DFT results

At the r2SCAN+rVV10 level, Cd3AsBr3 (space group Pm) shows a ΔE$_{f}$ of -0.68 eV/atom. At the DFT-HSE06 level, SrBiO$_{2}$Cl (space group Cmcm) shows a ΔE$_{f}$ of -2.05 eV/atom. According to DFT-PBEsol, Na3PS4 (space group I-43m) has a ΔE$_{f}$ of -0.90 eV/atom. According to DFT-r2SCAN, Nb$_{5}$Se$_{2}$S$_{2}$ (space group C2/m) has a ΔE$_{f}$ of -0.92 eV/atom. Experiment gives Al2O3 (Pna21) a formation enthalpy of -397 kcal/mol, or -3.44 eV/atom (κ, 298 K). According to DFT-r2SCAN, Al2O3 (space group Pna21) has a ΔE$_{f}$ of -3.28 eV/atom. According to DFT-r2SCAN, LiCa$_{2}$ScO$_{4}$ (space group C2) has a ΔE$_{f}$ of -3.12 eV/atom. According to DFT-r2SCAN, ThPaC$_{2}$ (space group R$\bar{3}$m) has a ΔE$_{f}$ of -0.51 eV/atom. At the DFT-r2SCAN level, LaCuZnP$_{2}$ (space group P3m1) shows a ΔE$_{f}$ of -0.91 eV/atom.